DFT results

tetragonal CaCuAg5 in #119 was studied in DFT-PBEsol, where its mass per unit volume equals 8.46 g/cm³, its energy relative to the most stable decomposition products equals 59 meV/atom and its N(EF) equals 0.32 per eV per atom.
Within DFT (r2SCAN), hexagonal CaMg6Zn3 in #186 is found to have an average volume per atom of 22 Å³ per atom.
Within r²SCAN+rVV10, Ca2Sb2Te2S3 in P-3m1 is found to have a mass per unit volume of 4.61 g/cm³, an energy relative to the most stable decomposition products of 36 meV/atom and an atomization energy per atom of 3.87 eV/atom.
monoclinic Cs2HgCd2Te3S in #5 was studied in DFT (r2SCAN), where its magnetization M equals 0.0 Bohr magnetons per atom.